r²SCAN+rVV10 predicts that antipolar orthorhombic (Pbca) Hf0.5Zr0.5O2 with Al on 6.25% of the cation sites and Cl on 3.12% of the anion sites (stress-free, one quasi-random Hf15Zr15Al2O62Cl2 cell) (remark: not checked against measurements) has a shortest edge length of the pseudo-cubic unit cell of 5.008 Å, an intermediate pseudocubic lattice parameter of 5.082 Å and a largest of the three pseudocubic cell lengths of 5.264 Å. DFT (PBEsol) predicts that antipolar orthorhombic (Pbca) HfO2 with Sc on 12.5% of the cation sites and compensating vacancies on 3.12% of the O sites (clamped to the polar phase's (001) plane at +2% biaxial strain, in its own lowest orientation, one quasi-random Hf28Sc4O62 cell) (remark: not checked against measurements) has a shortest edge length of the pseudo-cubic unit cell of 4.931 Å, an intermediate pseudocubic lattice parameter of 5.128 Å and a largest of the three pseudocubic cell lengths of 5.306 Å. DFT (PBEsol) gives Nd-doped, O-deficient tetragonal ZrO$_{2}$ (P42/nmc) with Nd on 6.25% of cation sites and compensating vacancies on 1.56% of O sites (ε$_{xx}$ = ε$_{yy}$ = 0% referred to the polar phase's (001) plane, this phase's own lowest-energy orientation, one SQS realization, Zr$_{30}$Nd$_{2}$O$_{63}$) (remark: not checked against measurements) a shortest edge length of the pseudo-cubic unit cell of 5.073 Å, an intermediate pseudocubic lattice parameter of 5.102 Å and a largest of the three pseudocubic cell lengths of 5.279 Å. DFT-LDA gives polar orthorhombic (Pca21) Hf$_{0.5}$Zr$_{0.5}$O$_{2}$ with Sr on 3.12% of the cation sites and compensating vacancies on 1.56% of the O sites (ε$_{xx}$ = ε$_{yy}$ = -1% referred to the polar phase's (111) plane, this phase's own lowest-energy orientation, one SQS realization, Zr$_{16}$Hf$_{15}$SrO$_{63}$) (remark: not checked against measurements) a shortest edge length of the pseudo-cubic unit cell of 4.987 Å, an intermediate pseudocubic lattice parameter of 5.020 Å and a largest of the three pseudocubic cell lengths of 5.184 Å. r²SCAN+rVV10 predicts that Hf$_{0.5}$Zr$_{0.5}$O$_{2}$:Y,P (6.25 and 6.25 cat%, respectively) in the monoclinic P21/c phase (zero pressure, one Hf$_{14}$Zr$_{14}$Y$_{2}$P$_{2}$O$_{64}$ SQS) (remark: not checked against measurements) has a shortest edge length of the pseudo-cubic unit cell of 5.166 Å, an intermediate pseudocubic lattice parameter of 5.171 Å and a largest of the three pseudocubic cell lengths of 5.364 Å. r2SCAN meta-GGA gives m-phase HfO$_{2}$ (P21/c), Sr dopant at 3.12% of cation sites, O vacancies at 1.56% (charge-compensating) and 3.12% (uncompensated) of O sites (zero pressure, one Hf$_{31}$SrO$_{61}$ SQS) (remark: not checked against measurements) a shortest edge length of the pseudo-cubic unit cell of 5.114 Å, an intermediate pseudocubic lattice parameter of 5.191 Å and a largest of the three pseudocubic cell lengths of 5.287 Å. DFT (PBEsol) gives polar orthorhombic (Pca21) Hf0.5Zr0.5O2 with Ga on 12.5% of the cation sites and compensating vacancies on 3.12% of the O sites (clamped to the polar phase's (001) plane at 0% biaxial strain, in its own lowest orientation, one quasi-random Hf14Zr14Ga4O62 cell) (remark: not checked against measurements) a shortest edge length of the pseudo-cubic unit cell of 5.013 Å, an intermediate pseudocubic lattice parameter of 5.056 Å and a largest of the three pseudocubic cell lengths of 5.244 Å. DFT (PBEsol) gives polar orthorhombic (Pca21) HfO2 with Al on 6.25% of the cation sites and Nb on 6.25% of the cation sites (clamped to the polar phase's (001) plane at +2% biaxial strain, in its own lowest orientation, one quasi-random Hf28Al2Nb2O64 cell) (remark: not checked against measurements) a shortest edge length of the pseudo-cubic unit cell of 4.932 Å, an intermediate pseudocubic lattice parameter of 5.080 Å and a largest of the three pseudocubic cell lengths of 5.335 Å. DFT (PBEsol) gives polar orthorhombic (Pca21) HfO2 with Ba on 6.25% of the cation sites and compensating vacancies on 3.12% of the O sites (clamped to the polar phase's (111) plane at 0% biaxial strain, in its own lowest orientation, one quasi-random Hf30Ba2O62 cell) (remark: not checked against measurements) a shortest edge length of the pseudo-cubic unit cell of 5.014 Å, an intermediate pseudocubic lattice parameter of 5.100 Å and a largest of the three pseudocubic cell lengths of 5.274 Å. DFT-LDA predicts that HfO$_{2}$, antipolar o-phase (Pbca), Mg on 3.12% of cation sites, 1.56% of O sites vacant for charge compensation and another 1.56% of O sites vacant without compensation (zero pressure, one Hf$_{31}$MgO$_{62}$ SQS) (remark: not checked against measurements) has a shortest edge length of the pseudo-cubic unit cell of 4.944 Å, an intermediate pseudocubic lattice parameter of 5.004 Å and a largest of the three pseudocubic cell lengths of 5.164 Å. DFT-LDA gives Ca,Ta co-doped antipolar orthorhombic Pbca HfO$_{2}$ with 6.25% Ca and 12.5% Ta on the cation sites (zero pressure, one Hf$_{26}$Ta$_{4}$Ca$_{2}$O$_{64}$ SQS) (remark: not checked against measurements) a shortest edge length of the pseudo-cubic unit cell of 4.948 Å, an intermediate pseudocubic lattice parameter of 5.006 Å and a largest of the three pseudocubic cell lengths of 5.177 Å. r²SCAN+rVV10 gives vacancy-compensated Mg-doped Hf$_{0.5}$Zr$_{0.5}$O$_{2}$ (monoclinic, P21/c) with 6.25% Mg on cation sites and 3.12% vacancies on O sites (ε$_{xx}$ = ε$_{yy}$ = -2% referred to the polar phase's (111) plane, this phase's own lowest-energy orientation, one SQS realization, Hf$_{15}$Zr$_{15}$Mg$_{2}$O$_{62}$) (remark: not checked against measurements; the monoclinic phase is strongly distorted) a shortest edge length of the pseudo-cubic unit cell of 5.055 Å, an intermediate pseudocubic lattice parameter of 5.132 Å and a largest of the three pseudocubic cell lengths of 5.292 Å. DFT-LDA predicts that O-deficient orthorhombic Pca2_1 ZrO$_{2}$ with uncompensated vacancies on 1.56% of the O sites (in-plane lattice fixed to that of the (001)-oriented polar phase under 0% biaxial strain, own lowest-energy orientation, Zr$_{32}$O$_{63}$ supercell) (remark: not checked against measurements) has a shortest edge length of the pseudo-cubic unit cell of 5.016 Å, an intermediate pseudocubic lattice parameter of 5.020 Å and a largest of the three pseudocubic cell lengths of 5.213 Å. r²SCAN+rVV10 predicts that the antipolar Pbca phase of HfO$_{2}$ with La substituted on 6.25% of the cation sites and 1.56% of the O sites vacant for charge compensation (ε$_{xx}$ = ε$_{yy}$ = -1% referred to the polar phase's (001) plane, this phase's own lowest-energy orientation, one SQS realization, Hf$_{30}$La$_{2}$O$_{63}$) (remark: not checked against measurements) has a shortest edge length of the pseudo-cubic unit cell of 4.993 Å, an intermediate pseudocubic lattice parameter of 5.116 Å and a largest of the three pseudocubic cell lengths of 5.211 Å. DFT (PBEsol) gives Al-doped, O-deficient tetragonal ZrO$_{2}$ (P42/nmc) with Al on 12.5% of cation sites and compensating vacancies on 3.12% of O sites (ε$_{xx}$ = ε$_{yy}$ = -2% referred to the polar phase's (001) plane, this phase's own lowest-energy orientation, one SQS realization, Zr$_{28}$Al$_{4}$O$_{62}$) (remark: not checked against measurements; the tetragonal cell is distorted, and is tetragonal only on average) a shortest edge length of the pseudo-cubic unit cell of 4.919 Å, an intermediate pseudocubic lattice parameter of 5.120 Å and a largest of the three pseudocubic cell lengths of 5.173 Å. r2SCAN meta-GGA gives polar orthorhombic (Pca21) Hf$_{0.5}$Zr$_{0.5}$O$_{2}$ with Ba on 3.12% of the cation sites and compensating vacancies on 1.56% of the O sites (ε$_{xx}$ = ε$_{yy}$ = 0% referred to the polar phase's (111) plane, this phase's own lowest-energy orientation, one SQS realization, Zr$_{16}$Hf$_{15}$BaO$_{63}$) (remark: not checked against measurements) a shortest edge length of the pseudo-cubic unit cell of 5.057 Å, an intermediate pseudocubic lattice parameter of 5.103 Å and a largest of the three pseudocubic cell lengths of 5.286 Å.